Within HSE06 hybrid DFT, a (001)-oriented Nb3N surface [Pnma] (8.1 Å film) is found to have a theoretical electronic band gap of 0.0 eV. Ir5Mo [Amm2] was studied in PBEsol+DMFT, where its largest persistent d-electron local moment in the paramagnet equals 0.060 μ_B, its largest instantaneous d-shell magnetic moment equals 1.756 μ_B and its quasiparticle mass enhancement equals 1.010.